First-principles data

Q: What does r2SCAN meta-GGA give for Th2CuC2 in I4/mmm?
A: The mean Bader basin volume (Th) is 21.2 Å³, the mean Bader basin volume (Cu) is 17.6 Å³ and the mean Bader basin volume (C) is 14.9 Å³.

Task: estimate the HSE06 hybrid DFT result for CaAg4Br8 in R-3m.
Answer: theoretical gap of one spin 4.19 eV

Task: estimate the HSE06 hybrid DFT result for Sc6C2I11 in P-1.
Answer: theoretical band gap 1.27 eV

Task: estimate the r2SCAN+rVV10 result for Ba3P2Se8 in P-3m1.
Answer: bulk modulus 35 GPa

Q: What does r2SCAN+rVV10 give for ordered CsBr0.25Cl0.75 in Cmmm?
A: The volume is 42.9 Å³/atom.

Q: What does r2SCAN+U+rVV10 give for RbCoPuCl6 in C2?
A: The energy above hull is 67 meV/atom, the density is 3.60 g/cm³ and the formation energy with spin-orbit coupling is -1.880 eV/atom.

Task: estimate the r2SCAN meta-GGA result for Y6Sn2ON in Fm-3m.
Answer: permittivity at 633 nm (ε1) -5.2 and permittivity at 633 nm (ε2) 6.0

Task: estimate the r2SCAN meta-GGA result for BaPd2SnSb in P4/nmm.
Answer: colour CIELAB (L*) 79, colour CIELAB (a*) 0.00, colour CIELAB (b*) 38 and colour CIELAB (C*) 38

Q: What does r2SCAN meta-GGA give for WRu2Zn in Fm-3m?
A: The nearest neighbours (Ru–Zn) is 2.63 Å and the nearest neighbours (W–Ru) is 2.63 Å.

Task: estimate the r2SCAN meta-GGA result for La3CuZn2 in P4/mmm.
Answer: quadrupole coupling size (Zn) 0.971 MHz and highest NQR line (Zn) 0.291 MHz

Task: estimate the r2SCAN meta-GGA result for La4COS2 in P2/m.
Answer: electrons per atom (filled shells, La 5d) 1.7, band centre from the Fermi level (filled shells, La 5d) -2.77 eV, electrons per atom (filled shells, La 4f) 0.2, band centre from the Fermi level (filled shells, La 4f) -2.47 eV, electrons per atom (filled shells, C 2p) 3.1 and band centre from the Fermi level (filled shells, C 2p) -1.54 eV

Task: estimate the r2SCAN meta-GGA result for CrThS3 in Pnma.
Answer: gap slope with pressure -35.0 meV/GPa, theoretical gap slope with log volume 2.71 eV, theoretical least direct gap slope with log volume 2.40 eV, log moment slope with log volume 0.32 and hydrostatic bulk modulus 77.4 GPa

Q: What does r2SCAN+rVV10 give for C18H15NO6 in P-1?
A: The nearest neighbours (C–H) is 1.08 Å, the nearest neighbours (C–O) is 1.21 Å, the nearest neighbours (O–N) is 1.22 Å and the nearest neighbours (C–C) is 1.38 Å.

Task: estimate the r2SCAN meta-GGA result for Sr3RhAu2 in Pnma.
Answer: electrons per atom (filled shells, Rh 4d) 9.0, band centre from the Fermi level (filled shells, Rh 4d) -1.54 eV, electrons per atom (filled shells, Au 5d) 9.8 and band centre from the Fermi level (filled shells, Au 5d) -4.61 eV

Q: What does r2SCAN meta-GGA give for KAg2PS4 in I-42m?
A: The hole mass (in the ab plane) is 0.60 m_e and the hole mass (along c) is 0.64 m_e.

Task: estimate the r2SCAN meta-GGA result for ZrRu2 in Fd-3m.
Answer: electrons per atom (filled shells, Zr 4d) 2.9, band centre from the Fermi level (filled shells, Zr 4d) -2.50 eV, electrons per atom (filled shells, Ru 4d) 7.2 and band centre from the Fermi level (filled shells, Ru 4d) -2.96 eV